amorphous Ga-Zn-O with Ga:Zn = 2:1, Zn atom (bonded to 4 O; 3.34 Å from the defect) at an O vacancy holding one H (charge -1; as H on metal; the missing O was bonded to 2 Ga and 1 Zn; nearest metals Ga at 1.8 Å, Ga at 1.9 Å, Ga at 3.1 Å, Ga at 3.1 Å and Zn at 3.3 Å) by HSE06 on r2SCAN geometries (remark: such values missed their lab check; a learned potential made the glass; metals trap two of the electrons) → quadrupole coupling C_Q of ⁶⁷Zn 13.5 MHz
amorphous In-Ga-Zn oxide (In:Ga:Zn = 10:1:1), Zn atom (bonded to 5 O; to 4 O without the defect; 2.74 Å from the defect) at interstitial H (charge -1; as a hydroxyl; nearest metals Ga at 2.7 Å, Zn at 2.7 Å, In at 2.8 Å, In at 3.0 Å and In at 3.2 Å) by HSE06 on r2SCAN geometries (remark: such values missed their lab check; a learned potential made the glass; it may ionize in a larger cell; metals trap two of the electrons, and in HSE06 such forms are almost never as stable as charge +1; includes a lasting rearrangement of the glass) → quadrupole coupling C_Q of ⁶⁷Zn -31.3 MHz
amorphous Ga-Zn-O with Ga:Zn = 1:5, Zn atom (bonded to 4 O; 3.82 Å from the defect) at interstitial H (charge -1; as a hydroxyl; nearest metals Zn at 2.3 Å, Zn at 2.5 Å, Zn at 2.8 Å, Zn at 3.0 Å and Zn at 3.4 Å) by LAK on r2SCAN geometries (remark: such values missed their lab check; a learned potential made the glass; metals trap two of the electrons, and in HSE06 such forms are almost never as stable as charge +1; includes a lasting rearrangement of the glass) → quadrupole coupling C_Q of ⁶⁷Zn -18.9 MHz
amorphous In-Zn-O with In:Zn = 1:2, Zn atom (bonded to 3 O; to 4 O without the defect; 2.09 Å from the defect) at an O vacancy (charge +2; the missing O was bonded to 4 Zn; nearest metals Zn at 2.0 Å, Zn at 2.1 Å, Zn at 2.3 Å, Zn at 2.5 Å and Zn at 3.5 Å) by HSE06 on r2SCAN geometries (remark: such values missed their lab check; a learned potential made the glass; includes a lasting rearrangement of the glass) → quadrupole coupling C_Q of ⁶⁷Zn 53.7 MHz
amorphous InGaZnO_x (In/Ga/Zn molar ratio 1/1/4), Zn atom (bonded to 4 O at 1.90 to 2.09 Å), defect-free, quenched sample 6 by r2SCAN with semicore states (remark: such values missed their lab check; a learned potential made the glass) → quadrupole coupling C_Q of ⁶⁷Zn 42.8 MHz
amorphous In-Zn-O with In:Zn = 1:1, Zn atom (bonded to 4 O; 3.18 Å from the defect) at an O vacancy (charge +2; the missing O was bonded to 4 In; nearest metals In at 2.2 Å, In at 2.3 Å, In at 2.4 Å, In at 2.8 Å and Zn at 3.2 Å) by LAK on r2SCAN geometries (remark: such values missed their lab check; a learned potential made the glass) → quadrupole coupling C_Q of ⁶⁷Zn 34.5 MHz
amorphous InGaZnO_x (In/Ga/Zn molar ratio 1/4/1), Zn atom (bonded to 4 O at 1.87 to 2.26 Å), defect-free, quenched sample 4 by r2SCAN with semicore states (remark: such values missed their lab check; a learned potential made the glass) → quadrupole coupling C_Q of ⁶⁷Zn -40.6 MHz
amorphous Ga-Zn-O with Ga:Zn = 1:1, Zn atom (with a share of the trapped electrons; neighbours O at 1.92, 1.99 and 2.00 Å; nearest metal Zn at 2.55 Å; 1.64 Å from the defect) at an O vacancy (charge 0; the missing O was bonded to 1 Ga and 3 Zn; nearest metals Zn at 1.6 Å, Zn at 1.6 Å, Zn at 1.9 Å, Ga at 2.2 Å and Ga at 3.2 Å) by DFT (r2SCAN) (remark: such values missed their lab check; a learned potential made the glass) → quadrupole coupling C_Q of ⁶⁷Zn -15.2 MHz, field-gradient asymmetry η 0.35
reduced-density amorphous InGaZnO₄ (ρ = 5.53 g cm⁻³), Zn atom (bonded to 4 O; 3.99 Å from the defect) at two interstitial H from a split H2 (charge 0; as one H on metal and a hydroxyl; the metals nearest to either H are Zn at 1.6 Å, Ga at 2.4 Å, Zn at 2.5 Å, Ga at 2.6 Å and Zn at 2.7 Å) by HSE06 on r2SCAN geometries (remark: such values missed their lab check; a learned potential made the glass) → quadrupole coupling C_Q of ⁶⁷Zn -21.7 MHz
amorphous Ga-Zn-O with Ga:Zn = 1:2, Zn atom (bonded to 4 O; 3.98 Å from the defect) at an O vacancy (charge +2; the missing O was bonded to 1 Ga and 2 Zn; nearest metals Zn at 2.4 Å, Ga at 2.4 Å, Zn at 3.0 Å, Zn at 3.2 Å and Zn at 3.5 Å) by LAK on r2SCAN geometries (remark: such values missed their lab check; a learned potential made the glass) → quadrupole coupling C_Q of ⁶⁷Zn 28.3 MHz
amorphous Ga-Zn-O with Ga:Zn = 5:1, Zn atom (bonded to 4 O; 2.49 Å from the defect) at an O vacancy holding two H (charge +2; as one H on metal and a hydroxyl; the missing O was bonded to 2 Ga and 1 Zn; nearest metals Ga at 1.8 Å, Ga at 2.1 Å, Zn at 2.5 Å, Ga at 2.9 Å and Ga at 3.1 Å) by DFT (r2SCAN) (remark: such values missed their lab check; a learned potential made the glass) → quadrupole coupling C_Q of ⁶⁷Zn 41.1 MHz, field-gradient asymmetry η 0.23
amorphous In-Zn-O with In:Zn = 1:5, Zn atom (bonded to 4 O; 3.36 Å from the defect) at interstitial H (charge -1; as H on metal; nearest metals Zn at 1.7 Å, Zn at 1.7 Å, Zn at 1.9 Å, Zn at 3.1 Å and Zn at 3.2 Å) by HSE06 on r2SCAN geometries (remark: such values missed their lab check; a learned potential made the glass; usually not the lowest form at this charge) → quadrupole coupling C_Q of ⁶⁷Zn 32.7 MHz
amorphous InGaZnO_x (In/Ga/Zn molar ratio 1/3/6), Zn atom (bonded to 4 O at 1.92 to 1.99 Å), defect-free, quenched sample 7 by LAK on r2SCAN geometries (remark: such values missed their lab check; a learned potential made the glass) → quadrupole coupling C_Q of ⁶⁷Zn 16.2 MHz
amorphous InGaZnO_x (In/Ga/Zn molar ratio 3/1/1), Zn atom (bonded to 4 O; 3.61 Å from the defect) (the lower in coupling of 2 such) at an O vacancy holding two H (charge +2; as one H on metal and a hydroxyl; the missing O was bonded to 3 In and 1 Zn; nearest metals In at 2.1 Å, In at 2.2 Å, Zn at 2.7 Å, In at 2.7 Å and Zn at 2.9 Å) by DFT (r2SCAN) (remark: such values missed their lab check; a learned potential made the glass) → quadrupole coupling C_Q of ⁶⁷Zn -32.3 MHz, field-gradient asymmetry η 0.00
amorphous InGaZnO_x (In/Ga/Zn molar ratio 1/1/2), Zn atom (bonded to 4 O; to 3 O without the defect; 3.61 Å from the defect) at an O vacancy with one H 3.7 Å away (charge -1; as H on metal; the missing O was bonded to 2 Ga and 1 Zn; the metals nearest to the vacant site are Zn at 1.4 Å, In at 1.9 Å, Zn at 2.3 Å, Ga at 3.0 Å and Zn at 3.3 Å) by LAK on r2SCAN geometries (remark: such values missed their lab check; a learned potential made the glass; metals trap two of the electrons, and in HSE06 such forms are almost never as stable as charge +1) → quadrupole coupling C_Q of ⁶⁷Zn 28.9 MHz
amorphous In-Zn-O with In:Zn = 1:3, Zn atom (bonded to 4 O at 1.88 to 1.96 Å), defect-free, quenched sample 6 by r2SCAN with semicore states (remark: such values missed their lab check; a learned potential made the glass; the sign means little, as η is near 1) → quadrupole coupling C_Q of ⁶⁷Zn -14.6 MHz